| crystal | space group | functional | result | measured |
|---|---|---|---|---|
| K2Au2SnS4 | P-1, No. 2 | B3LYP | ΔEf -0.87 eV atom⁻¹ | - |
| MgTe2O5 | Pbcn, No. 60 | PBE0 | ΔEf -1.48 eV atom⁻¹ | - |
| Cs2HgSn3Se8 | P212121 | HSE06+D3 | calculated E_gap 1.85 eV | band gap = 1.96 eV (orthorhombic) |
| natalyite (NaVSi2O6) | - | PBE+D3 | G (polycrystalline average) 67.5 GPa; E_iso 169 GPa; ν_iso 0.252; C11 221 GPa; C12 88.0 GPa; C13 52.3 GPa | - |